Computed values

## YIn3N4 in Pm-3m, no. 221, Y_{i}^×, 32-atom host supercell
DFT-PBEsol results
maximum host-atom displacement: 2.698 Å

## ZrV2Ga4(101) surface in I4/mmm, no. 139, film thickness 12.0 Å
hybrid DFT (HSE06) results
remark: doubtful: it includes the strain energy of another functional's geometry
surface energy: 1.66 J/m^2

## GeTe2, (001) film, about 12 Å thick
DFT-PBEsol results
IP: 5.12 eV

## In4ClI3 in Cmmm, Pd substituting for In (next to 1 Cl and 5 I), 1 in 16
DD-r2SCANH results
remark: doubtful: the cells may differ in a second way, such as a distortion that only some of them made, so their differences needn't come from the stated change
computed widest DOS gap near the Fermi level E_F: 1.562 eV
computed ε(lowest unoccupied) − ε(highest occupied): 1.562 eV

## Zr6B2CS3(100) surface in C2/m, no. 12, film thickness 7.5 Å
DFT-PBEsol results
E_vac − E_F: 3.70 eV

## Mg4Pd5Cu in P4/mmm, no. 123
DFT (r2SCAN) results
length of lattice vector a: 3.165 Å
lattice parameter c: 15.09 Å

## MgSc2B6(10-10) surface in P6/mmm, no. 191, film thickness 14.0 Å
WC results
E_vac − E_F: 3.48 eV

## InAl5N5As in P3m1, neutral N vacancy (site 2 of 5), 36-atom cell
SCAN results
electronic DOS in a window of about ±0.4 eV centered on the Fermi energy: 0.184 states/eV per atom

## Mg2Sc2MnS6 in C2/m, (110) surface, 15.7 Å film
DFT-PBEsol results
total magnetic moment per atom: 0.45 μB/atom

## In7P6As in Imm2, no. 44, Si_{In} (site 3 of 4), 1 out of 14
DFT (r2SCAN) results
remark: doubtful
ΔE_sub: 1.41 eV

## mu-Ta6Ni7(10-11) surface, film thickness 4.1 Å
r2SCAN+rVV10 results
surface energy: 3.26 J/m^2

## In5AlP4Sb2 in Pm, no. 6
DFT (r2SCAN) results
length of lattice vector a: 7.417 Å
b-axis lattice constant: 4.285 Å
lattice parameter c: 10.48 Å
D_calc: 4.827 g/cm^3
nearest-neighbor distance averaged over all atoms: 2.543 Å
cell angle beta (conventional cell): 90.03 °

## ordered Sc0.25Al0.75N in Amm2, no. 38, C_{N} (next to 4 Al), 1 out of 32
hybrid DFT (HSE06) results
computed widest DOS gap near the Fermi level E_F: 1.863 eV
computed ε(lowest unoccupied) − ε(highest occupied): 1.664 eV
total spin moment per cell: 1 μB
maximum spin magnetic moment on a single atom: 0.463 μB

## Y8RuCu2(110) surface in C2/m, no. 12, film thickness 9.6 Å
DFT-PBEsol results
surface energy: 1.17 J/m^2

## Au6CuIn2 in P42/mnm, (110) surface, 12.5 Å film
AM05 results
E_vac − E_F: 4.45 eV

## Y2Rh3Au in R-3m, no. 166, Cd_{Au}, 1 out of 4
DFT-PBEsol results
ΔE_sub: 0.77 eV

## ZrSi2 in C2/c, Bi substituting for Si (next to 4 Si and 4 Zr), 1 in 20
hybrid DFT (HSE06) results
ΔE_sub: 1.77 eV

## LaScZn2 in P4/mmm, (110) surface, 4.9 Å film
hybrid DFT (HSE06) results
remark: doubtful: it includes the strain energy of another functional's geometry
surface energy: 1.06 J/m^2

## FeCoNi, film, in (001) orientation,, ≈11-Å-thick layer, indices in the ordered crystal's lattice basis
hybrid DFT (HSE06) results
electronic DOS in a window of about ±0.2 eV centered on the Fermi energy: 0.230 states/eV per atom
near-E_F spin polarization: -20.27 %
maximum spin magnetic moment on a single atom: 3.432 μB

## AlB2-type yttrium disilicide, Zn_{Si}, 1 out of 16
optB88-vdW results
electronic DOS in a window of about ±0.4 eV centered on the Fermi energy: 0.493 states/eV per atom

## Cd6ZnHg3Se2Te8 in Pm, no. 6
Stillinger-Weber (force field) results
K_0: 46 GPa

## Ba4N2ClI in C2/m, no. 12
DFT (r2SCAN) results
remark: doubtful
average electron effective mass: 0.58 mₑ

## Ta2AlC MAX phase in P6_3/mmc, no. 194
DFT (r2SCAN) results
electronic DOS in a window of about ±0.4 eV centered on the Fermi energy: 0.296 states/eV per atom

## SrAuAs(11-20) surface in P-6m2, no. 187, film thickness 8.9 Å
hybrid DFT (HSE06) results
computed minimum direct band gap: 0.775 eV

## CsCdVCl6 in P312, no. 149, H_{i}^×, 27-atom host supercell
DFT-PBEsol results
computed ε(lowest unoccupied) − ε(highest occupied): 0.000 eV

## W2Mo3S9Se in Cm, no. 8
PET-OMat-S+D3(BJ) (machine-learned potential) results
formation energy per atom: -0.95 eV per atom

## Sc2ZrCoCu2Al3(010) surface in Amm2, no. 38, film thickness 11.3 Å
DFT (LDA) results
remark: doubtful: it includes the strain energy of another functional's geometry
surface energy: 1.72 J/m^2

## RuRh3(100) surface in I4/mmm, no. 139, film thickness 9.4 Å
DFT-PBEsol results
E_vac − E_F: 5.15 eV

## LaZn2In, film, in (001) orientation,, ≈8-Å-thick layer with the outermost In substituted by Sn, indices in the ordered crystal's lattice basis
DFT (LDA) results
E_vac − E_F: 3.49 eV

## Ba3Mn2WO9 in P-3m1
DFT (r2SCAN) results
computed ε(lowest unoccupied) − ε(highest occupied): 0.000 eV

## MgTiAuAg in F-43m, no. 216
DFT (r2SCAN) results
electronic DOS in a window of about ±0.4 eV centered on the Fermi energy: 0.575 states/eV per atom

## YInGaN3, (100) film, about 11 Å thick (on the ordered crystal's own axes), with Sb for the outermost N
DFT (LDA) results
IP: 4.38 eV